Simulation summary

formula, space group, system, lab value, theory, result
antiperovskite Fe3GaC, -, (0001) facet, -, DFT (r2SCAN), electron work function 5.0 eV
Ho2MgTiO6, P2_1/c, -, -, DFT (r2SCAN), r2SCAN-calculated ε_inf 4.46
Dy3Pd2In3, Cmcm, -, -, r2SCAN+rVV10, ratio of the second-largest to the largest principal plasma energy 0.72; fraction of incident solar radiation absorbed by a flat surface 40 %; luminous transmittance in daylight (200 nm film) 0.00 %; localised surface plasmon Q factor (−ε1/ε2) for 555 nm light 0.26; power reflection coefficient at 555 nm 51 %; 555 nm reflectivity contrast between light polarizations 18 points
Zr3Ni4Si4, Immm, -, -, DFT (r2SCAN), "mean linear thermal expansion coefficient at 300 K within the full quasi-harmonic approximation (r2SCAN) 8.9 10⁻⁶/K; absolute ratio of negative- to positive-Grüneisen mode contributions to thermal expansion at 300 K, calculated with r²SCAN 0.00 %"
AgInS2, Pna21, -, -, AMSET (on r2SCAN's bands), photodiode electron mobility μn 388.5 cm² V⁻¹ s⁻¹; mobility μp of holes in the photodiode material 16.2 cm² V⁻¹ s⁻¹
Li6Cd3Tl, P21/m, -, -, G0W0 from r2SCAN, excited-electron lifetime at 2 eV from one-shot GW 6.4 fs; inelastic mean free path of electrons at 2 eV from one-shot GW 5.0 nm; inelastic mean free path of electrons at 5 eV from one-shot GW 1.3 nm; G0W0 hole lifetime at 2 eV 3.8 fs; inelastic scattering length of holes at 2 eV in the G0W0 approximation 2.0 nm
Al2GeS, I-42d, -, -, strained cells' stresses (r2SCAN+rVV10), longitudinal elastic modulus (AMSET input) 121 GPa
Cu2CdGeSe3S, Cm, -, -, DFT (r2SCAN), "r2SCAN-BTE phonon thermal conductivity at 300 K, maximised over all directions 4.40 W/(m K)"
BiSc4Te3, I4/mmm, -, -, DFT (r2SCAN), atomic volume 26 Å^3/atom
gillespite-type CaCrSi4O10, -, -, -, r2SCAN+U, elastic shear modulus 38 GPa; elastic modulus (E) 102 GPa
Li2BiCo3O8, R-3m, -, -, r2SCAN+U, bulk modulus 136 GPa
orthorhombic LaVO3, -, -, -, DFT (r2SCAN), ρ 6.56 g/cc; energy relative to competing phases -53 meV atom⁻¹; crystal binding energy relative to isolated atoms 6.71 eV per atom
cubic spinel CdIn2O4, -, -, "density = 6.92 g/cm³ (spinel, powder)", hybrid DFT (HSE06), calculated minimum direct band gap 2.62 eV; ρ 6.95 g/cc; energy relative to competing phases -37 meV atom⁻¹
ZnB2C8N8, P-3m1, -, -, r2SCAN+rVV10, atomic volume 15 Å^3/atom
Ca2LaZn, Cmcm, (001) facet, -, r2SCAN+rVV10, specific surface energy 0.7 J/m^2
ScNi6Ge4, R-3m, -, -, DFT (r2SCAN), elastic shear modulus 43 GPa; elastic modulus (E) 118 GPa